Computed values

Calculations on α-PbO2-type TiO2 with 2 N for O and 1 O vacancy in 8 formula units (most favorable arrangement found, no external stress) with PBEsol (remark: the same calculation in r2SCAN+rVV10 missed its lab check; the α-PbO2-type cell is partly reconstructed; these methods wrongly put other TiO2 phases below rutile; the α-PbO2-type cell's phonons weren't tested) yield a relative phase energy E − E(rutile) of -43.5 meV per formula unit.